Task: estimate the CCSD(T)//ωB97X-D3(BJ) result for the O⁻ + ReO<sub>2</sub>F⁺ ion-pair channel of gas-phase ReO<sub>3</sub>F under electron impact (remark: not checked against measurements; some of this molecule's thresholds have a large triples correction).
Answer: thermochemical threshold energy at 0 K 14.65 eV

Task: estimate the HSE06+rVV10 on r2SCAN+rVV10 geometries result for an isolated Ni atom on suspended defect-free graphene, strained 2% biaxially in tension (remark: the same calculation in r2SCAN+rVV10 missed its lab check).
Answer: binding energy (at its deepest site, against the free atom, positive if bound) 0.79 eV and energy relative to the free atom (at the transition state for passing through) 6.44 eV

Q: What does LAK on r2SCAN+rVV10 geometries give for Ta-substituted 2H-WS<sub>2</sub> (P63/mmc, 3.12% of W replaced, N_Ta = 5.7×10²⁰ cm⁻³) (bulk layered host at its undoped r2SCAN+rVV10 lattice constants, regularly spaced neutral dopants, without spin-orbit effects) (remark: not checked against measurements)?
A: The Fermi level below the valence band edge is 0.335 eV and the Fermi level below the conduction band edge is 1.487 eV.

Task: estimate the r2SCAN-D4//PBE0-D3(BJ) result for the gas-phase reaction [Zn(vinyl)2]2 → 2 Zn(vinyl)2 (remark: not checked against measurements; the dimer is a loose pair).
Answer: dissociation enthalpy at 298 K 47.9 kJ/mol

Task: estimate the rev-vdW-DF2 result for interstitial N in the Ir(111) subsurface (N areal density 1.7 nm⁻², energetically preferred site between 2.15 and 4.3 Å deep) (remark: this method missed its lab check on pure metals).
Answer: absorption energy (N taken from gaseous NH3 minus 3/2 H2, negative if exothermic) 3.60 eV and energy relative to N on the surface 3.04 eV

Q: What does r2SCAN meta-GGA give for an O atom (neighbours Ga at 1.83 Å (which has 4 O), Ga at 1.85 Å (4 O), Zn at 1.97 Å (4 O)) in amorphous phase of InGaZnO<sub>4</sub> (3 K/ps quench) (pristine structure from quench run 3) (remark: not checked against measurements; a learned potential made the glass)?
A: The initial-state O 1s binding-energy shift (relative to its element's mean in the defect-free film) is 0.40 eV.

Q: What does harmonic transition-state theory on optB88-vdW//rev-vdW-DF2 give for the reaction Ru(dmpd)2* → Ru(dmpd)* + dmpd* on Ru(10-11) (dmpd: 2,4-dimethylpentadienyl) (remark: the same calculation in rev-vdW-DF2 missed its lab check on barriers; the path may rise further; only an estimate, as no saddle converged)?
A: The log10 of the forward rate constant in s⁻¹ (200 °C) is 8.1, the log10 of the forward rate constant in s⁻¹ (300 °C) is 8.9, the log10 of the forward rate constant in s⁻¹ (400 °C) is 9.4, the log10 of the backward rate constant in s⁻¹ (300 °C, per site at unit coverages) is -28.0 and the log10 of the reaction probability per collision from the gas (300 °C) is 0.0.

Task: estimate the harmonic transition-state theory on r2SCAN+rVV10//rev-vdW-DF2 result for the surface reaction Mo(NH)I<sub>2</sub>(ads) → MoI<sub>2</sub>(ads) + NH(ads) on Mo/N-terminated β-Mo<sub>2</sub>N(001) (remark: the same calculation in rev-vdW-DF2 missed its lab check on barriers; the program warned about an electronic state).
Answer: log10 of the forward rate constant in s⁻¹ (200 °C) 3.9, log10 of the forward rate constant in s⁻¹ (300 °C) 5.4, log10 of the forward rate constant in s⁻¹ (400 °C) 6.4 and log10 of the backward rate constant in s⁻¹ (300 °C, per site at unit coverages) 7.2

Q: What does one-shot HSE06 on r2SCAN+rVV10 orbitals and geometries give for a free-standing (001) slab of monoclinic (P21/c) HfO<sub>2</sub> with 2 cation layers (without adsorbed species) (remark: not checked against measurements; it may have no barrier to the lower form; only metastable)?
A: The surface energy (mean of both faces) is 1.86 J/m² and the energy relative to the bulk monoclinic (P21/c) phase is 1531.3 meV per cation.

Task: estimate the LAK on r2SCAN geometries result for an O atom (bonded to 2 In and 1 Ga at 1.82 to 2.15 Å) in amorphous In-Ga-Zn oxide (In:Ga:Zn = 2:1:3) (defect-free, quenched sample 1) (remark: such values missed their lab check; a learned potential made the glass).
Answer: quadrupole coupling C_Q of ¹⁷O 5.29 MHz

Q: What does B2GP-PLYP-D3(BJ)//ωB97X-D3(BJ) give for the gas-phase ion-pair formation e⁻ + Me2C=CH2 → CH3C(CH)CH3⁺ (rearranged) + H⁻ + e⁻ (parent molecule: isobutene) (remark: not checked against measurements)?
A: The thermochemical threshold energy at 0 K is 11.25 eV.

Task: estimate the rev-vdW-DF2 result for Mo(CH2CHCH2)Cp(CO) adsorbed on Mo(321).
Answer: shortest bond from adsorbate Mo to surface Mo 2.57 Å, shortest bond from adsorbate C to surface Mo 2.16 Å, shortest bond from adsorbate O to surface Mo 2.15 Å, longest C-C bond length within the adsorbate 1.51 Å, longest Mo-C bond length within the adsorbate 2.44 Å and Mo-H bond length within the adsorbate 2.14 Å

Q: What does r2SCAN meta-GGA give for the As-vacancy pair (As<sub>N</sub>–V<sub>Ga</sub>) in GaN (spin-polarized, total moment 0 μB at charge state -1 and 1 μB at charge state -2) (remark: the same atoms are lower as another defect; one charge is never the lowest (negative U); such energies were too low in their lab check)?
A: The vertical photoionization energy (electron release from charge -2) is 0.86 eV and the vertical emission energy if radiative (hole capture at charge -2) is 1.50 eV.

Q: What does PBEsol + a Boltzmann size-effect model give for Rh<sub>2</sub>Si in Pnma, No. 62 (no grain boundaries, completely diffuse surface scattering, orientation average) (remark: not checked against measurements; its bulk resistivity comes from a calculation that missed its lab check)?
A: The square-wire resistivity at 295 K (5 nm wide) is 72.9 μΩ cm, the square-wire resistivity at 295 K (10 nm wide) is 59.0 μΩ cm, the square-wire resistivity at 295 K (20 nm wide) is 52.2 μΩ cm and the square-wire resistivity at 295 K (50 nm wide) is 48.3 μΩ cm.

Task: estimate the r2SCAN on HSE06 geometries result for Ag on Si's site in diamond cubic Si in Fd-3m (charge -2, spin 1/2, about C1 symmetry, nucleus: Si with 4 Si at 2.36 to 2.37 Å, 7.64 Å from the atom with the most spin).
Answer: net spin on the atom (in its Voronoi cell) 0.029 electrons

Task: estimate the HSE06 hybrid DFT result for interstitial Ni in wurtzite ZnO in P63mc (with the pure elements as reservoirs) (remark: a lower state may be missing; a hybrid suits this metal reservoir poorly; not checked against measurements).
Answer: formation energy with Fermi level in mid gap 0.84 eV, most stable charge with Fermi level in mid gap 2 e, formation energy with Fermi level at valence band top (charge +2) -1.70 eV and formation energy with Fermi level at valence band top (charge +1) 0.60 eV

Q: What does optB86b-vdW on r2SCAN geometries give for Sn impurity in Ti<sub>2</sub>N in P4<sub>2</sub>/mnm, No. 136 (chemical potentials bounded by the elemental phases or spontaneous vacancy formation, competing compounds not considered) (remark: the same calculation in r2SCAN missed its lab check; this route is in doubt)?
A: The equilibrium activation energy of diffusion by Ti vacancies, from its most stable site (Ti-rich) is 4.79 eV and the equilibrium activation energy of diffusion by Ti vacancies, from its most stable site (N-rich) is 2.61 eV.

Task: estimate the rev-vdW-DF2//r2SCAN+rVV10 result for the reaction [C4H7O2]* + MoCl5 → Cl* + [C4H7O2]MoCl4 at a full inhibitor layer of butanoic acid (bound by nPrCOOH + NH2* → C4H7O2* + NH3; 4.3 per nm²) on non-crystalline Si<sub>3</sub>N<sub>4</sub> with 4.3 surface NH<sub>2</sub> and 4.3 surface NH per square nanometer (1.16 nm² supercell) (remark: not checked against measurements; a structure isn't fully relaxed; from a constrained structure, not a true saddle; its edge-sharing tetrahedra may be unusually reactive; one patch of a glass that a learned potential made; other bonds change too; the slab has a lower form).
Answer: transition-state energy (relative to the separated reactants) 3.66 eV

Task: estimate the LAK ΔSCF on r2SCAN geometries result for an O atom (bonded to 2 Hf at 2.00 to 2.06 Å and 1 Pt at 2.07 Å; 2.0 Å into the monoclinic HfO2(010) from the electrode's outer plane) in a stack of monoclinic HfO2(010) between Pt(111) electrodes (remark: atoms' shifts narrowly missed their lab check; one small model of the interface; the oxide's binding energies are probably too high).
Answer: core-level O 1s binding energy (from the Fermi level, calibrated to one measured line) 529.73 eV

Q: What does ωB97M-V without VV10//ωB97X-D3(BJ) give for gaseous GeCp(OH) (name: (cyclopentadienyl)(hydroxo)germanium) (remark: not checked against measurements)?
A: The mean static electronic polarizability is 13.9 Å³.

Task: estimate the HSE06 + transition-state theory with r2SCAN prefactors result for hydrogen interstitial defect in amorphous In-Ga-Zn oxide of metal composition In:Ga:Zn = 3:1:1 (mean of the samples) (remark: a learned potential made the glass; the activation energy is too high, to judge by measurements).
Answer: log10 of the defect's diffusivity in cm²/s (at 100 °C, Fermi level at the conduction band minimum, with trapping at charge -1) -18.5, log10 of the defect's diffusivity in cm²/s (at 200 °C, Fermi level at the conduction band minimum, with trapping at charge -1) -14.9, log10 of the defect's diffusivity in cm²/s (at 300 °C, Fermi level at the conduction band minimum, with trapping at charge -1) -12.5 and log10 of the defect's diffusivity in cm²/s (at 400 °C, Fermi level at the conduction band minimum, with trapping at charge -1) -10.8

Q: What does RPBE give for the coincidence interface of Pnma NiSi(010) with Ta-terminated WC-type TaN(0001) (5:19 surface unit cells, twist angle 7.4°, in-plane strain in TaN of 3.5% and -3%) (remark: not checked against measurements; an idealized interface; the partner is strained, as a thick film wouldn't be; a lower structure may exist)?
A: The work of cleaving inside the NiSi, leaving its interfacial layer attached is 2.44 J/m².

Q: What does HSE06 on r2SCAN+rVV10 geometries give for a freestanding (110) film of cubic-phase CeO<sub>2</sub> (fluorite, space group Fm-3m) with a thickness of 8 cation layers (without adsorbed species) (remark: not checked against measurements; the k-mesh can miss a band edge)?
A: The ionisation energy (mean of both faces) is 5.63 eV, the electron affinity (mean of both faces) is 2.60 eV and the computed band gap (counting any surface states) is 3.03 eV.

Q: What does r2SCAN meta-GGA give for GaN (P63mc) with Mg on 2.08% of the Ga sites (9.2×10²⁰ cm⁻³) (periodic array of neutral dopants, at the undoped r2SCAN lattice, no spin-orbit coupling) (remark: the same calculation in HSE06 missed its lab check)?
A: The computed change in the band gap (undoped host with as many holes in jellium) is 0.022 eV, the rise of the absorption edge (undoped host with as many holes in jellium) is 0.250 eV, the optical effective mass (undoped host with as many holes in jellium) is 1.46 m_e and the unscreened plasma energy (undoped host with as many holes in jellium) is 0.929 eV.

Task: estimate the r2SCAN ΔSCF on r2SCAN+rVV10 geometries result for a Si atom (bonded to 2 H and 2 I) of intact adsorbed SiH2I2 on bare C54-TiSi2(001) (coverage 0.64 per nm²) (remark: its lab check passed, but had no case like this; the thin slab distorts; the surface is metastable, as it has a lower form; at best metastable, as a reacted form is lower).
Answer: core-level Si 2p3/2 binding energy (from the Fermi level, calibrated to one measured line) 101.13 eV, core-level Si 2p3/2 binding-energy shift (relative to the substrate's own line) 2.15 eV, initial-state part of the Si 2p3/2 shift (relative to the substrate's own line) 2.46 eV and final-state (screening) part of the Si 2p3/2 shift (relative to the substrate's own line) -0.31 eV

Task: estimate the r2SCAN on r2SCAN+rVV10 geometries result for a surface Si atom (bonded to 3 O, and to O of the adsorbate; 1.0 Å below the adsorbate-free surface's top heavy atom) beside reacted EtCOOH (split into C3H5O2 (on Si) and H (on O)) on dehydrated a-SiO<sub>2</sub> (strained, exposed Si sites, 1.4 free OH nm⁻²) (areal coverage of 0.69 per square nanometer) (remark: one small patch, and a learned potential made the glass; the surface is metastable, as it has a lower form; other products may be lower).
Answer: Bader charge of Si (ground state) 3.22 e and Bader charge of Si (with the core hole, counting its charge) 3.45 e

Task: estimate the transition-state theory on RPBE//r2SCAN+rVV10 result for the etch step (*NH)(*O)SiF2 + HCl(g) → (*O)SiClF2···*NH2 (HCl adding across the Si-N back bond; once the site has reacted with 1 HF) on a-Si<sub>2</sub>N<sub>2</sub>O slab carrying 1.7 NH<sub>2</sub>, 3.4 OH and 3.4 NH per nm² of surface (Si site with initial bond lengths Si–F 1.58 and 1.60 Å, Si–O 1.62 Å, Si–N 1.68 Å, 1.18 nm² cell) (remark: r2SCAN+rVV10 missed its lab check on barriers; a higher saddle may lie on the way; a lower path may exist; its edge-sharing tetrahedra may be unusually reactive; one patch of a glass that a learned potential made; one site of one small amorphous model; other bonds change too; the saddle covers only a later part of the step; the surface is metastable, as it has a lower form).
Answer: log10 of the rate of crossing the barrier in s⁻¹ (from the gas at 1 Torr, per free site, 25 °C) -7.6, log10 of the rate of crossing the barrier in s⁻¹ (from the gas at 1 Torr, per free site, 250 °C) -3.5, log10 of the rate of crossing the barrier in s⁻¹ (from the gas at 1 Torr, per free site, 600 °C) -1.3 and log10 of the rate constant of crossing the barrier in s⁻¹ (from the start of the path, 25 °C) 0.4

Q: What does r2SCAN meta-GGA give for an In atom (bonded to 5 O and 1 H; to 6 O without the defect; 2.02 Å from the defect) at an O vacancy holding one H (charge -1; as H on metal; the missing O was bonded to 3 In and 1 Ga; nearest metals Ga at 1.7 Å, In at 1.8 Å, In at 2.5 Å, Ga at 3.6 Å and Ga at 3.7 Å) in amorphous ternary oxide containing indium and gallium in a mole ratio of 1 to 1 (remark: not checked against measurements; a learned potential made the glass; metals trap two of the electrons, and in HSE06 such forms are almost never as stable as charge +1; without the cell's charged background, about 0.2 eV higher per unit of positive charge; with the core hole its sign may differ)?
A: The initial-state In 1s binding-energy shift (relative to its element's mean in the defect-free film) is -0.19 eV and the initial-state In 1s binding-energy shift (relative to the same atom without the defect) is 0.24 eV.

Task: estimate the r2SCAN ΔSCF on r2SCAN+rVV10 geometries result for an N atom (bonded to 2 C, and to Cu of the surface) of intact adsorbed imidazole on Cu(111) (clean surface) (areal coverage of 1.14 per square nanometer) (remark: its lab check passed, but had no case like this; the hole is probably overscreened in this small cell).
Answer: core-level N 1s binding energy (from the Fermi level, calibrated to one measured line) 399.71 eV

Task: estimate the PBE0-D3(BJ)//ωB97X-D3(BJ) result for the electron-attachment-induced fragmentation of vapor-phase CFClBr<sub>2</sub> into CFClBr⁻ and neutral Br (remark: not checked against measurements).
Answer: thermochemical threshold energy at 0 K 0.41 eV

Q: What does G0W0 from r2SCAN + r2SCAN relaxation energies give for a substitutional B impurity at the O site (B<sub>O</sub>) in hafnon (HfSiO<sub>4</sub>) (remark: a charge may not be stable; the host's gap may be too narrow; not converged with the cell's size; not checked against measurements)?
A: The transition level above valence band (+1/0) is 5.25 eV.

Task: estimate the RPBE on rescaled r2SCAN geometries result for Cl trapped at a vacancy of N in ZrN in Fm-3m (Cl next to 6 Zr and 12 N) (remark: not checked against measurements; the small cell strains the interstitial, raising its energy).
Answer: binding energy of interstitial Cl to the vacancy (positive if they attract, without zero-point energy) 5.18 eV and binding energy of interstitial Cl to the vacancy (positive if they attract, with zero-point energy from r2SCAN) 5.19 eV